compound	symmetry	system	functional	eQV_zz/h (⁶⁷Zn) [MHz]	N↑ − N↓ in the atom's Voronoi cell [electrons]
wurtzite ZnO	P63mc	Mn on Zn's site, charge +2, spin 3/2, about Cs symmetry, nucleus: Zn with 4 O at 1.93 to 2.15 Å, 3.27 Å from the atom with the most spin	DD-PBE0 on HSE06 geometries	31.5	0.002